Simulation summary

1. TiSn3O8 (Immm): DFT (PBEsol) mean high-frequency relative permittivity 5.222, static refractive index n(0) averaged over directions 2.285
2. Al1 H1 I1 (Immm, #71): DFT (PBEsol) (remark: doubtful) mean high-frequency relative permittivity 11.47, static refractive index n(0) averaged over directions 3.386
3. indium titanium oxide (In₂Ti₂O₇) (C2/m, #12): r²SCAN+D3(BJ)-ATM mean high-frequency relative permittivity 4.177, static refractive index n(0) averaged over directions 2.044
4. In1 K1 Nb1 Te4 Tl1 (I222, #23): r2SCAN meta-GGA (remark: doubtful) mean high-frequency relative permittivity 8.903, static refractive index n(0) averaged over directions 2.984
5. Cd1 K2 Si1 Te4 (I4̄2m, #121), shear strain of +3.6% between the [110] and [001] directions: r²SCAN+D4 mean high-frequency relative permittivity 6.036, static refractive index n(0) averaged over directions 2.457
6. Li2 S1 Se2 Si1 (Cmc2₁, #36): HLE16 mean high-frequency relative permittivity 3.898, static refractive index n(0) averaged over directions 1.974
7. H1 In1 O1 Se1 (P2₁/m, #11): HLE16 mean high-frequency relative permittivity 4.316, static refractive index n(0) averaged over directions 2.078
8. NaAlPH (P63mc), at 7.5 GPa: r²SCAN+D3(BJ) mean high-frequency relative permittivity 5.548, static refractive index n(0) averaged over directions 2.356, optical anisotropy Δn (ne − no) -0.336
9. Ca4Nb2Se9 (P63/m): DFT (PBEsol) (remark: doubtful) mean high-frequency relative permittivity 8.665, static refractive index n(0) averaged over directions 2.944
10. Ga1 O3 P1 Sr3 (P6₃/mmc, #194): DFT (PBEsol) (remark: doubtful) mean high-frequency relative permittivity 5.941, static refractive index n(0) averaged over directions 2.437
11. Ag1 Cu2 P1 S4 (Pmn2₁, #31), [010] axis strained uniaxially by +1.6%: DFT (PBEsol) (remark: doubtful) mean high-frequency relative permittivity 9.406, static refractive index n(0) averaged over directions 3.067
12. KNa3Cu2As2 (Pm): DFT (PBEsol) (remark: doubtful) mean high-frequency relative permittivity 9.759, static refractive index n(0) averaged over directions 3.124
13. mercury magnesium telluride (HgMg₃Te₄) (Amm2, #38): r2SCAN meta-GGA (remark: doubtful) mean high-frequency relative permittivity 6.373, static refractive index n(0) averaged over directions 2.524
14. elpasolite Cs₂NaInBr₆: DFT (PBEsol) mean high-frequency relative permittivity 3.422, static refractive index n(0) averaged over directions 1.850, optical anisotropy Δn (ne − no) 0.000
15. O6 Sb1 Sc1 Sr2 (Fm3̄m, #225): DFT (PBEsol) mean high-frequency relative permittivity 4.248, static refractive index n(0) averaged over directions 2.061, optical anisotropy Δn (ne − no) 0.000
16. Cs2MgCl4 (I4/mmm): EV93 mean high-frequency relative permittivity 2.548, static refractive index n(0) averaged over directions 1.596, optical anisotropy Δn (ne − no) -0.014
17. CsK3Ag2As2 (Pm): DFT (PBEsol) (remark: doubtful) mean high-frequency relative permittivity 7.220, static refractive index n(0) averaged over directions 2.687
18. CaMg2CdO4 (Cmmm), +1.5% biaxial strain in the (001) plane: PBEsol+D3(BJ) mean high-frequency relative permittivity 4.104, static refractive index n(0) averaged over directions 2.026
19. Br3 Cl1 K1 O1 V1 (P1, #1), +1.5% biaxial strain parallel to (001), zero out-of-plane strain: r2SCAN meta-GGA (remark: doubtful) mean high-frequency relative permittivity 3.864, static refractive index n(0) averaged over directions 1.966
20. rubidium potassium lead sulfide (RbKPb₂S₃) (Cm, #8): DFT (PBEsol) mean high-frequency relative permittivity 6.363, static refractive index n(0) averaged over directions 2.523
21. Cs1 I6 La1 Li1 Na1 (R3, #146): r2SCAN meta-GGA mean high-frequency relative permittivity 3.376, static refractive index n(0) averaged over directions 1.837, optical anisotropy Δn (ne − no) -0.025
22. As2 Mg2 P1 Sb1 Si2 (C2, #5): r2SCAN meta-GGA (remark: doubtful) mean high-frequency relative permittivity 9.251, static refractive index n(0) averaged over directions 3.042
23. lanthanum yttrium copper oxide (La₂YCu₃O₆) (C2/m, #12): r2SCAN meta-GGA mean high-frequency relative permittivity 4.605, static refractive index n(0) averaged over directions 2.146
24. Cs2 I2 K1 Na1 O1 (Immm, #71): DFT-LDA mean high-frequency relative permittivity 3.283, static refractive index n(0) averaged over directions 1.812